Computed values

gas-phase dissociative ionization e⁻ + AuMe(C2H4) → Au(C2H4) + CH3⁺ + 2 e⁻
functional: CCSD(T)//ωB97X-D3(BJ)
remark: not checked against measurements
thermodynamic energy threshold E_thr at 0 K: 13.10 eV